## scheelite-type CaSeO4
optB86b-vdW results
calculated least direct gap: 3.42 eV